| formula | case | functional | remark | result |
|---|---|---|---|---|
| 4-layer stack of InSe in AbbA BccB CaaC AccA stacking | sites lettered from the bottom, anions in capitals | DFT (LDA) | not checked against measurements | lattice constant a (taken from the isolated layer and kept fixed) 3.951 angstrom; Δφ (electrostatic potential in vacuum, above minus below) -24.9 mV; OOP 2D polarization (positive when pointing up) -0.220 pC/m |
| parallel SnS2 (top)/GaS (bottom) heterobilayer switched from AbbA BcA to AbbA CaB stacking by interlayer sliding | sites lettered from the bottom, anions in capitals, strained to a common lattice | DFT (LDA) | not checked against measurements | lattice constant 3.572 angstrom; shift in the vacuum electrostatic potential step, Δ(V_above − V_below) 67.9 mV; switchable out-of-plane polarization P_2D (half the absolute change in dipole per area) 0.300 pC/m; sliding barrier (out of AbbA BcA stacking) 17.30 meV per unit cell; sliding barrier per area (out of AbbA BcA stacking) 1.566 meV/Å²; sliding barrier (out of AbbA CaB stacking) 11.57 meV per unit cell |
| 5-layer stack of BN in Ab Bc Cb Ba Ab stacking | sites lettered from the bottom, anions in capitals | r²SCAN+rVV10 | - | lattice constant a (taken from the isolated layer and kept fixed) 2.498 angstrom |
| R-stacked bilayer MoSe2 sliding from the AbA BcB to the AbA CaC configuration | at +4% biaxial strain, sites lettered from the bottom, anions in capitals | DFT (LDA) | not checked against measurements | a (constrained to the lattice constant of an identically strained monolayer) 3.374 angstrom; shift in the vacuum electrostatic potential step, Δ(V_above − V_below) 176.8 mV; switchable out-of-plane polarization P_2D (half the absolute change in dipole per area) 0.783 pC/m; barrier to relative in-plane translation of the layers 24.92 meV per unit cell; energy barrier per unit area for interlayer sliding 2.528 meV/Å²; ideal interlayer shear strength 664 MPa |
| 5L-MoS2 (AbA BcB CaC AbA BcB) | sites lettered from the bottom, anions in capitals | rev-vdW-DF2 | not checked against measurements | lattice constant a (taken from the isolated layer and kept fixed) 3.163 angstrom; interlayer binding energy per unit area per interface 22.66 meV/Å²; Δφ (electrostatic potential in vacuum, above minus below) -252.1 mV; OOP 2D polarization (positive when pointing up) -2.232 pC/m |
| bilayer of α-In2Se3 (fourfold side up) on α-In2Se3 (fourfold side down) sliding from AbBcA BcAaB to AbBcA CaBbC stacking | sites lettered from the bottom, anions in capitals | rev-vdW-DF2 | not checked against measurements | lattice constant a (taken from the isolated layer and kept fixed) 4.057 angstrom |
| a parallel bilayer of WSe2 sliding from AbA BcB to AbA CaC stacking | at -2% biaxial strain, sites lettered from the bottom, anions in capitals | DFT (LDA) | not checked against measurements | a (constrained to the lattice constant of an identically strained monolayer) 3.187 angstrom; shift in the vacuum electrostatic potential step, Δ(V_above − V_below) 112.3 mV; switchable out-of-plane polarization P_2D (half the absolute change in dipole per area) 0.497 pC/m; barrier to relative in-plane translation of the layers 16.70 meV per unit cell; energy barrier per unit area for interlayer sliding 1.898 meV/Å²; ideal interlayer shear strength 527 MPa |
| 3-layer stack of H-MoTe2 in AbA BcB AbA stacking | sites lettered from the bottom, anions in capitals | optB86b-vdW | not checked against measurements | lattice constant a (taken from the isolated layer and kept fixed) 3.518 angstrom; interlayer binding energy per unit area per interface 24.83 meV/Å²; Δφ (electrostatic potential in vacuum, above minus below) 0.0 mV; OOP 2D polarization (positive when pointing up) 0.000 pC/m |
| a 5-layer stack of WS2 in AbA BcB AbA CaC AcA stacking | sites lettered from the bottom, anions in capitals | optB86b-vdW | not checked against measurements | lattice constant a (taken from the isolated layer and kept fixed) 3.168 angstrom; interlayer binding energy per unit area per interface 25.18 meV/Å²; Δφ (electrostatic potential in vacuum, above minus below) 57.7 mV; OOP 2D polarization (positive when pointing up) 0.511 pC/m |
| MoSe2/WSe2/MoSe2 trilayer with AbA CaC AbA stacking | sites lettered from the bottom, anions in capitals, strained to a common lattice | r²SCAN+rVV10 | not checked against measurements | lattice constant 3.303 angstrom; biaxial strain ε applied to the MoSe2 layer 0.01 %; biaxial strain ε applied to the WSe2 layer -0.02 %; interlayer binding energy per unit area per interface 21.58 meV/Å²; Δφ (electrostatic potential in vacuum, above minus below) 0.0 mV; OOP 2D polarization (positive when pointing up) 0.000 pC/m |
| a stack of α-In2Se3-type In2S3 (fourfold side up), α-In2Se3-type In2S3 (fourfold side down) and α-In2Se3-type In2S3 (fourfold side down) (bottom to top) in AcBbA BaAcB AbBcA stacking | sites lettered from the bottom, anions in capitals | r²SCAN+rVV10 | not checked against measurements | lattice constant a (taken from the isolated layer and kept fixed) 3.868 angstrom; magnitude of the electrostatic potential step across a lone α-In2Se3-type In2S3 layer on this lattice 1.64 V |
| a stack of MoS2, MoS2 and WS2 (bottom to top) in AbA CaC AbA stacking | sites lettered from the bottom, anions in capitals, strained to a common lattice | rev-vdW-DF2 | not checked against measurements | lattice constant 3.166 angstrom; interlayer binding energy per unit area per interface 22.56 meV/Å²; Δφ (electrostatic potential in vacuum, above minus below) 37.8 mV; OOP 2D polarization (positive when pointing up) 0.335 pC/m |
| anti-aligned bilayer PtSe2 under interlayer sliding (initial stacking AbC AcB, final stacking AbC BaC) | sites lettered from the bottom, anions in capitals | r²SCAN+rVV10 | - | lattice constant a (taken from the isolated layer and kept fixed) 3.687 angstrom |
| antiparallel bilayer of CdBr2 on InSe sliding from AbbA BaC to AbbA CbA stacking | sites lettered from the bottom, anions in capitals, strained to a common lattice | r²SCAN+rVV10 | not checked against measurements | lattice constant 3.991 angstrom; biaxial strain ε applied to the InSe layer -0.35 %; biaxial strain ε applied to the CdBr2 layer 0.64 %; shift in the vacuum electrostatic potential step, Δ(V_above − V_below) 12.9 mV; switchable out-of-plane polarization P_2D (half the absolute change in dipole per area) 0.057 pC/m; interlayer binding energy (in AbbA BaC stacking) 12.98 meV/Å² |
| antiparallel bilayer of GaS sliding from AbbA BaaB to AbbA CbbC stacking | sites lettered from the bottom, anions in capitals | optB86b-vdW | not checked against measurements | lattice constant a (taken from the isolated layer and kept fixed) 3.592 angstrom |
| a bilayer of GaSe-type Ga2SSe (Se-Ga-Ga-S from the bottom) on H-MoTe2 sliding from AbA BccB to AbA CaaC stacking | sites lettered from the bottom, anions in capitals, strained to a common lattice | DFT (LDA) | not checked against measurements | lattice constant 3.539 angstrom; shift in the vacuum electrostatic potential step, Δ(V_above − V_below) 81.8 mV; switchable out-of-plane polarization P_2D (half the absolute change in dipole per area) 0.362 pC/m; sliding barrier (out of AbA BccB stacking) 22.99 meV per unit cell; sliding barrier per area (out of AbA BccB stacking) 2.119 meV/Å²; sliding barrier (out of AbA CaaC stacking) 11.59 meV per unit cell |
| Ga2S3 analogue of monolayer α-In2Se3 | relaxed from a polar start, fourfold metal below and sixfold above | DFT-PBEsol | not checked against measurements | lattice constant 3.587 angstrom; distance between the top and bottom atomic planes 5.91 angstrom; height of the middle anion above the metals' mean 0.335 Å; OOP 2D polarization (positive when pointing up) -13.09 pC/m; step in the planar-averaged electrostatic potential, upper vacuum minus lower -1.478 V |